Simulation summary

4H-silicon carbide, (Ti_Si + Mg_Si) complex, both on k sites of Si, spin moment 2 μB in charge state 0 and 1 μB in charge state -1 | HSE06 (remark: the spin is unsure; such values missed their lab check) | emission FWHM at 0 K for electron capture in charge state 0 0.33 eV
beta-Si3N4 (space group P63/m), B on Si's site next to C on Si's site, net spin 1 μB at charge 0 and 0 μB at charge -1, in a metastable form at charge -1 | DD-r2SCAN (remark: the pair isn't bound at some charges; such values missed their lab check) | emission FWHM at 0 K for electron capture in charge state 0 0.68 eV | PL FWHM (0 K, hole capture, initial charge -1) 0.65 eV
monoclinic hafnium oxide, (V_O + Y_Hf) complex, O site with 3 Hf ligands, mean bond length 2.08 Å, net spin moment 0 μB when the charge is -1 and 1 μB when it is -2 | r2SCAN (remark: the pair isn't bound at some charges; one charge would lose its carrier to a band; the host also self-traps holes; such values missed their lab check) | PL FWHM (0 K, hole capture, initial charge -2) 0.47 eV
theta-alumina, N_O, O site type: 3 × Al at mean 1.83 Å, spin polarization 1 μB at q = +2 and 0 μB at q = +1, metastable minimum used for q = +1 | DD-r2SCAN (remark: such values missed their lab check) | emission FWHM at 0 K for electron capture in charge state +2 0.71 eV